Simulation summary

CoMnO2 (R-3m) by r²SCAN+U → net moment 0.00 μB per atom